Calculated properties

Rb$_{2}$KNaBr$_{4}$ (space group P2/m)
functional: HSE06 hybrid DFT
calculated least direct gap: 5.41 eV
calculated band gap with spin-orbit coupling: 5.23 eV
calculated least direct gap with spin-orbit coupling: 5.23 eV

Pd$_{2}$As$_{2}$O$_{7}$ (space group C2/c)
functional: HSE06 hybrid DFT
calculated least direct gap: 2.86 eV
calculated band gap with spin-orbit coupling: 2.72 eV

C$_{9}$H$_{6}$Cl$_{4}$N$_{4}$O$_{2}$ (space group P$\bar{1}$)
functional: r2SCAN+rVV10
calculated least direct gap: 1.18 eV

CsMgPuF$_{6}$ (space group Imma)
functional: r2SCAN meta-GGA
calculated least direct gap: 1.35 eV
calculated band gap with spin-orbit coupling: 1.19 eV

Au$_{2}$ScO$_{4}$ (space group C2/c)
functional: HSE06 hybrid DFT
calculated least direct gap: 1.84 eV
calculated band gap with spin-orbit coupling: 1.75 eV

SrPtPoO$_{6}$ (space group P312)
functional: HSE06 hybrid DFT
calculated least direct gap: 2.72 eV
calculated band gap with spin-orbit coupling: 2.22 eV
calculated least direct gap with spin-orbit coupling: 2.51 eV

Ba2LaRuO6 (space group C2/m)
functional: HSE06 hybrid DFT
calculated least direct gap: 2.54 eV

LiCdPS$_{4}$ (space group I$\bar{4}$)
functional: r2SCAN meta-GGA
calculated least direct gap: 3.54 eV

MnPuF$_{6}$ (space group Fm$\bar{3}$m)
functional: HSE06 hybrid DFT
calculated least direct gap: 2.68 eV

SrGaWO5 (space group C2/c)
functional: HSE06 hybrid DFT
calculated least direct gap: 1.44 eV

K$_{2}$LaBr$_{5}$ (space group Pnma)
functional: r2SCAN+rVV10
calculated least direct gap: 4.08 eV

C$_{4}$H$_{8}$CdO$_{6}$ (space group P2$_{1}$/c)
functional: HSE06 hybrid DFT
calculated least direct gap: 6.33 eV
calculated band gap with spin-orbit coupling: 6.27 eV

Rb$_{2}$KYbF$_{6}$ (space group P2$_{1}$/c)
functional: HSE06 hybrid DFT
calculated least direct gap: 6.81 eV

RbTlGeS$_{3}$ (space group C2/m)
functional: r2SCAN+rVV10
calculated least direct gap: 2.42 eV
calculated band gap with spin-orbit coupling: 2.02 eV

C$_{20}$H$_{14}$F$_{4}$N$_{4}$O$_{2}$ (space group P$\bar{1}$)
functional: r2SCAN+rVV10
calculated least direct gap: 3.61 eV

C6H4CuN4O2 (space group P21/c)
functional: HSE06 hybrid DFT
calculated least direct gap: 3.24 eV

CuCoF$_{7}$ (space group Imma)
functional: HSE06 hybrid DFT
calculated least direct gap: 2.63 eV

RbNpVBr$_{6}$ (space group P$\bar{3}$1c)
functional: r2SCAN+U+rVV10
calculated least direct gap: 1.93 eV
calculated band gap with spin-orbit coupling: 1.76 eV

Li$_{5}$AsS$_{4}$Br$_{2}$ (space group Amm2)
functional: HSE06 hybrid DFT
calculated least direct gap: 3.31 eV
calculated band gap with spin-orbit coupling: 3.22 eV

Sm$_{3}$Tb$_{5}$N$_{8}$ (space group R$\bar{3}$m)
functional: r2SCAN meta-GGA
remark: 4f levels left out
calculated least direct gap: 0.25 eV

KNaAgP (space group P21/m)
functional: HSE06 hybrid DFT
calculated least direct gap: 1.97 eV
calculated band gap with spin-orbit coupling: 1.49 eV

RbInZrF$_{6}$ (space group P$\bar{3}$1c)
functional: HSE06 hybrid DFT
calculated least direct gap: 3.27 eV
calculated band gap with spin-orbit coupling: 3.26 eV

In2Ru2O7 (space group Fd-3m)
functional: HSE06 hybrid DFT
calculated least direct gap: 1.91 eV

BiSF (space group P3m1)
functional: HSE06 hybrid DFT
calculated least direct gap: 2.19 eV
calculated band gap with spin-orbit coupling: 1.49 eV
calculated least direct gap with spin-orbit coupling: 1.51 eV